[LDA] MnFe2Ni3 in Amm2 (remark: doubtful: it includes the strain energy of another functional's geometry): formation energy = 0.08 eV/atom